* VSnGe (space group P3212): PET-OMat-S (machine-learned potential) compression modulus 121 GPa
* Al2InSi3C3N3 (space group P31m): PBEsol compression modulus 197 GPa
* Ir5Fe4V4 (space group I4/m, #87): PBEsol compression modulus 297 GPa
* NbW3 (space group Immm): PET-OMAD-S (machine-learned potential) compression modulus 257 GPa
* MnTa2 (space group I4/mmm, #139): MACE-MPA-0 (machine-learned potential) compression modulus 265 GPa
* ZnInPSe (space group R3m): PBEsol compression modulus 65 GPa
* Ga5AuTe8 (space group P-42m, #111): PBEsol compression modulus 35 GPa
* SnCsSb (space group P6_3mc, #186): PET-OMat-S (machine-learned potential) compression modulus 20 GPa
* melilite-type CdSr2Ge2OS6: SevenNet-0 (machine-learned potential) compression modulus 37 GPa
* Sn3ZnTi12 (space group Im-3m, #229): MACE-MPA-0 (machine-learned potential) compression modulus 109 GPa
* Sn2GeSSe5 (space group Cm): rev-vdW-DF2 compression modulus 34 GPa
* BaAuZn2Si (space group I4mm): PBEsol compression modulus 73 GPa
* Pt8Ba4AsP3 (space group C222, #21): PET-MAD-S 1.6 (machine-learned potential) compression modulus 88 GPa
* BeAg2SiSe4 (space group I-4): PET-OMat-S (machine-learned potential) compression modulus 56 GPa
* Pt2Pd6Rh (space group Immm, #71): PET-OMat-S (machine-learned potential) compression modulus 182 GPa
* InZnAgTi (space group P4mm, #99): PET-MAD-S 1.6 (machine-learned potential) compression modulus 89 GPa
* Al3CuLa (space group Fmm2, #42): PBEsol compression modulus 88 GPa
* YMg5Ca2 (space group I4/mmm, #139): PBEsol compression modulus 33 GPa
* AgPtSc (space group P4/nmm, #129): PET-MAD-S 1.6 (machine-learned potential) compression modulus 97 GPa
* Fr3Ag3Sb2 (space group R-3m): PET-MAD-S 1.6 (machine-learned potential) compression modulus 16 GPa
* CdMg3S4 (space group P-43m, #215): PBEsol+D3(BJ) compression modulus 60 GPa
* GaSc2YO (space group Cmcm, #63): MACE-MPA-0 (machine-learned potential) compression modulus 92 GPa
* CuAu2Pd2 (space group C2/m, #12): PET-OMat-S (machine-learned potential) compression modulus 146 GPa
* Mo4As3P (space group Pm): PBEsol compression modulus 198 GPa